Computed values

| Crystal | Symmetry | Case | Method | Remark | Result |
|---|---|---|---|---|---|
| Al5Rh4Ru | P4/mmm | - | HSE06 | doubtful: it includes the strain energy of another functional's geometry | formation energy from the elements -1.3 eV per atom |
| Sn6GeSi5 | Pm | Sb substituting for Sn (Sb_{Sn}) (site 3 of 6), 1 of 12 replaced | LDA | - | energy of substitution 0.4 eV |
| CrMo8W2 (100) | C2/m | 7.6 Å thick layer | r2SCAN | - | work function φ 4.3 eV |
| Fe2CuInSe4 | I-42m | Cd substituting for In (Cd_{In}), 1 of 4 replaced | r²SCAN+rVV10 | doubtful | net spin magnetisation per cell 0.002 μB; largest on-site spin moment 3.359 μB |